Simulation summary

## ordered In0.25Ga0.75As [Amm2, no. 38], neutral Va_In center, 32-atom cell, from the pure elements
PBE+D3(BJ) results
remark: doubtful: it includes the strain energy of another functional's geometry
formation enthalpy: 2.64 eV

## ordered Ta0.8Nb0.2N [P-6m2, no. 187], neutral Nb_Ta center (site 2 of 2), 40-atom cell, from the pure elements
GGA-PBEsol results
formation enthalpy: -0.06 eV

## tetragonal bismuth oxide bromide [P4/nmm, no. 129], neutral Va_Br center, 24-atom cell, from the pure elements
LDA results
remark: doubtful: it includes the strain energy of another functional's geometry
formation enthalpy: 3.16 eV

## ordered Sn0.5Ge0.5 [P3m1, no. 156], neutral Va_Ge center (next to 3 Ge and 1 Sn), 32-atom cell, Sn-rich
rev-vdW-DF2 results
formation enthalpy: 0.62 eV

## C3N3Nb3Ta2W [P31m, no. 157], neutral N_i center, 36-atom cell, from the pure elements
GGA-PBEsol results
formation enthalpy: 3.02 eV

## MoReS2Se2 [P1], neutral S interstitial, 24-atom cell, from the pure elements
PBE+D3(BJ) results
remark: doubtful: the cells may differ in a second way, such as a distortion that only some of them made, so their differences needn't come from the stated change
formation enthalpy: 2.39 eV

## orthorhombic MgSiN2 [Pna21], neutral Si vacancy, 32-atom cell, from the pure elements
SevenNet-0 (machine-learned potential) results
formation enthalpy: 10.72 eV

## ordered Zr0.5Ti0.5N [R-3m, no. 166], neutral Va_Ti center, 28-atom cell, from the pure elements
GGA-PBEsol results
formation enthalpy: 3.51 eV

## CoNiSi4 [R-3m, no. 166], neutral Va_Co center, 24-atom cell, from the pure elements
LDA results
remark: doubtful: it includes the strain energy of another functional's geometry
formation enthalpy: 3.13 eV

## C2SiW [P63mc, no. 186], neutral Si_C center (3-fold site), 32-atom cell, from the pure elements
GGA-PBEsol results
remark: doubtful: it includes the strain energy of another functional's geometry
formation enthalpy: 2.37 eV

## Ga4SbAs3 [P-43m], neutral As-on-Sb antisite, 32-atom cell, from the pure elements
LDA results
remark: doubtful: it includes the strain energy of another functional's geometry
formation enthalpy: -0.23 eV

## Al2GaN3 [P3m1, no. 156], neutral Ga_Al center (site 3 of 4), 48-atom cell, from the pure elements
SCAN results
remark: doubtful: it includes the strain energy of another functional's geometry
formation enthalpy: 2.09 eV

## V2FePd [P4/mmm], neutral V-on-Fe antisite, 32-atom cell, from the pure elements
PET-OMat-S (machine-learned potential) results
formation enthalpy: 0.50 eV

## BrCs3I2 [Cmmm, no. 65], neutral Va_I center, 24-atom cell, from the pure elements
PBE+D3(BJ) results
remark: doubtful: it includes the strain energy of another functional's geometry
formation enthalpy: 4.51 eV

## GaAlO3 [R32], neutral H interstitial, 40-atom cell, from the pure elements
r²SCAN results
formation enthalpy: 4.04 eV

## GaIn2Sb3 [P3m1, no. 156], neutral Va_In center (site 1 of 2), 24-atom cell, from the pure elements
LDA results
formation enthalpy: 2.17 eV

## InGa5As5Sb [P3m1], neutral As-on-Ga antisite (site 5 of 5), 36-atom cell, from the pure elements
r²SCAN results
formation enthalpy: 2.11 eV

## AuSi3Sr [I4mm, no. 107], neutral Va_Sr center, 25-atom cell, from the pure elements
r²SCAN results
remark: doubtful
formation enthalpy: 3.27 eV

## AsGa6P5 [P3m1, no. 156], neutral As_Ga center (site 2 of 6), 36-atom cell, from the pure elements
LDA results
remark: doubtful: it includes the strain energy of another functional's geometry
formation enthalpy: 2.28 eV

## ordered Sn0.2Si0.3Ge0.5 [Cm, no. 8], neutral Si_Sn center (next to 4 Ge), 30-atom cell, from the pure elements
PET-OMAD-S (machine-learned potential) results
formation enthalpy: -0.24 eV

## CuFeMn2O6 [R3, no. 146], neutral Va_Cu center, 40-atom cell, from the pure elements
GGA-PBEsol results
formation enthalpy: 0.37 eV

## B2 MnNi [Pm-3m, no. 221], neutral Va_Mn center, 32-atom cell, Ni-rich
GGA-PBE results
formation enthalpy: 1.39 eV

## MoN5Ti4 [C2/m, no. 12], neutral Va_Ti center (site 1 of 2), 30-atom cell, from the pure elements
r²SCAN results
formation enthalpy: 2.94 eV

## ordered Ge0.25Si0.75O2 [P-4, no. 81], neutral Va_O center (next to 1 Ge and 1 Si), 24-atom cell, from the pure elements
MACE-MPA-0 (machine-learned potential) results
formation enthalpy: 4.30 eV